compound; space group; functional; remark; magnetic moment [μB per atom]
BaY4In5; P4/mmm; GGA-PBE; -; 0.00
rhombohedral Ta₂Se₂S; R3m, No. 160; r2SCAN+rVV10; -; 0.00
tetragonal NiCu₂Zn₃; P4/mmm, No. 123; r²SCAN; -; 0.00
tetragonal Tl₂MgF₄; I4/mmm, No. 139; r2SCAN+rVV10; -; 0.00
orthorhombic YRhSn₂; Cmcm, No. 63; r²SCAN; -; 0.00
trigonal LiBaHTe; P3m1, No. 156; r2SCAN+rVV10; -; 0.00
orthorhombic CsRbSc₂O₄; Pmma, No. 51; r2SCAN+rVV10; -; 0.00
TlSc2PS2; P-3m1; rev-vdW-DF2; -; 0.00
monoclinic BaScF₅; C2/m, No. 12; r²SCAN; -; 0.00
tetragonal zirconium silicon selenide; P4/nmm, No. 129; r2SCAN+rVV10; -; 0.00
cubic CaPd₃; Pm3̄m, No. 221; BEEF-vdW; -; 0.00
orthorhombic Cs₃NO₄; Pmmn, No. 59; GGA-PBE; -; 0.00
tetragonal Hf₂SiAs₃; P4̄m2, No. 115; GGA-PBEsol; -; 0.00
orthorhombic NaB₂AsO₆; Fdd2, No. 43; r²SCAN; -; 0.00
BaHgI; R-3m; vdW-DF-cx; -; 0.00
orthorhombic La₂Au; Pnma, No. 62; r²SCAN; -; 0.00
orthorhombic zinc pyrophosphate; Pmn2₁, No. 31; r²SCAN; -; 0.00
tetragonal ordered K₀.₈Li₁.₂O; I4/mmm, No. 139; r²SCAN; -; 0.00
Pd9B; Cm; r²SCAN; the magnetic order is undecided; 0.11
monoclinic W₃TcGeAs₅; Cm, No. 8; r²SCAN; -; 0.00
tetragonal DyRu₂Si₂; I4/mmm, No. 139; r²SCAN; 4f moments left out; 0.00
tetragonal CsRu₂S₂; I4/mmm, No. 139; GGA-PBE; -; 0.00
LaAl3Ge; P4/mmm; GGA-PBE; -; 0.00
tetragonal ThPt₃B; P4mm, No. 99; r2SCAN+rVV10; -; 0.00
orthorhombic VFeAs₂; Pmn2₁, No. 31; r²SCAN; -; 0.76
orthorhombic Ba₂Mn₂O₅; Pbam, No. 55; r2SCAN+U; -; 0.00
hexagonal Pt₃Cu₂Ga; P6₃/mcm, No. 193; GGA-PBEsol; -; 0.00
tetragonal Ca₂Ir; P4₂/mnm, No. 136; GGA-PBE; -; 0.00
rhombohedral K₂SiTeO₆; R3, No. 146; r²SCAN; -; 0.00
monoclinic Pb₇ZnI₁₆; C2/m, No. 12; rev-vdW-DF2; -; 0.00
monoclinic RaPtSi; P2₁/c, No. 14; r²SCAN; -; 0.00
ThS; Fm-3m; GGA-PBE; -; 0.00